{"formula": "CH3 adsorbate on D0₂₃-type ZrAl3(110), Al termination", "xc": "detailed balance with unit sticking on r²SCAN+rVV10//rev-vdW-DF2", "remark": "the same calculation in rev-vdW-DF2 missed its lab check on binding energies", "log₁₀ of the desorption rate coefficient in s⁻¹ at 200 °C": -5.0, "log₁₀ of the desorption rate coefficient in s⁻¹ at 300 °C": -1.5, "log₁₀ of the desorption rate coefficient in s⁻¹ at 400 °C": 1.0}
{"formula": "Al(Me-amd)Cl2 on CoAl(110), mixed Al/Co termination", "case": "Me-amd: N,N'-dimethylacetamidinate", "xc": "detailed balance with unit sticking on r²SCAN+rVV10//rev-vdW-DF2", "remark": "the same calculation in rev-vdW-DF2 missed its lab check on binding energies; the slab's lower magnetic state isn't used", "log₁₀ of the desorption rate coefficient in s⁻¹ at 300 °C": 0.0}
{"formula": "Al(C2H5)2Cl adsorbed on Al/Cu-terminated η2-CuAl(001) (axes b < c < a)", "xc": "detailed balance with unit sticking on r²SCAN+rVV10//rev-vdW-DF2", "remark": "the same calculation in rev-vdW-DF2 missed its lab check on binding energies", "log₁₀ of the desorption rate coefficient in s⁻¹ at 200 °C": -2.9, "log₁₀ of the desorption rate coefficient in s⁻¹ at 300 °C": 0.7, "log₁₀ of the desorption rate coefficient in s⁻¹ at 400 °C": 3.2}
{"formula": "CHCCCH on Rh(100)", "xc": "detailed balance with unit sticking on optB88-vdW//rev-vdW-DF2", "remark": "the same calculation in rev-vdW-DF2 missed its lab check on binding energies", "log₁₀ of the desorption rate coefficient in s⁻¹ at 200 °C": -32.2, "log₁₀ of the desorption rate coefficient in s⁻¹ at 300 °C": -23.4, "log₁₀ of the desorption rate coefficient in s⁻¹ at 400 °C": -17.3}
{"formula": "AlH2Cl adsorbed on Al/Cu-terminated θ-CuAl2 (101) slab", "xc": "detailed balance with unit sticking on optB88-vdW//rev-vdW-DF2", "remark": "the same calculation in rev-vdW-DF2 missed its lab check on binding energies", "log₁₀ of the desorption rate coefficient in s⁻¹ at 200 °C": 1.8, "log₁₀ of the desorption rate coefficient in s⁻¹ at 300 °C": 4.4, "log₁₀ of the desorption rate coefficient in s⁻¹ at 400 °C": 6.1}
{"formula": "CH3CHCH2 on Si-terminated Mo5Si3(110)", "xc": "detailed balance with unit sticking on r²SCAN+rVV10//rev-vdW-DF2", "remark": "the same calculation in rev-vdW-DF2 missed its lab check on binding energies", "log₁₀ of the desorption rate coefficient in s⁻¹ at 200 °C": 1.9, "log₁₀ of the desorption rate coefficient in s⁻¹ at 300 °C": 4.6, "log₁₀ of the desorption rate coefficient in s⁻¹ at 400 °C": 6.5}